First-principles data

Q: What does r2SCAN+U give for Cr7Ca8SbF40 (space group P-1)?
A: The mass per unit volume is 3.21 g/cc and the energy above the convex hull of competing phases is 33 meV atom⁻¹.